DFT results

Q: What does r2SCAN+rVV10 give for Cu5(NH3)4(CN)6 (P21/c)?
A: The bulk modulus is 32 GPa.

Task: estimate the DFT (r2SCAN) result for As1 Eu1 F1 Zn1 (P4/nmm).
Answer: bulk modulus 62 GPa

Q: What does DFT (r2SCAN) give for La3 O14 Y1 Zr4 (R-3m)?
A: The bulk modulus is 171 GPa.

Task: estimate the DFT (r2SCAN) result for C2 Nb4 Ni1 S4 (P2/m).
Answer: bulk modulus 136 GPa

Q: What does DFT (r2SCAN) give for In1 La2 O6 Y1 (P21/c)?
A: The bulk modulus is 151 GPa.

Task: estimate the DFT (r2SCAN) result for La3NiFeS7 (P63).
Answer: bulk modulus 55 GPa

Task: estimate the DFT (r2SCAN) result for LaPtZn2 (Cmcm).
Answer: bulk modulus 76 GPa

Q: What does r2SCAN+rVV10 give for F1 P1 Si1 (P3m1)?
A: The bulk modulus is 32 GPa.

Q: What does DFT (r2SCAN) give for Al3 Mn1 Ni2 (P4/mmm)?
A: The bulk modulus is 131 GPa.

Task: estimate the DFT (r2SCAN) result for Ba2Al7Si (P-4m2).
Answer: bulk modulus 55 GPa

Task: estimate the DFT (r2SCAN) result for AgZn14Al (Amm2).
Answer: bulk modulus 70 GPa

Task: estimate the r2SCAN+U result for NiVO3 (P-1).
Answer: bulk modulus 198 GPa

Q: What does DFT (r2SCAN) give for Ga1 Hf2 Ni2 Sb1 (I-42d)?
A: The bulk modulus is 143 GPa.

Task: estimate the DFT (r2SCAN) result for half-Heusler VRuSb.
Answer: bulk modulus 176 GPa

Q: What does r2SCAN+rVV10 give for ordered Mg0.25Hg0.75Te (Pmn21)?
A: The bulk modulus is 41 GPa.

Task: estimate the DFT (r2SCAN) result for Au1 Pt1 W1 (P4/nmm).
Answer: bulk modulus 222 GPa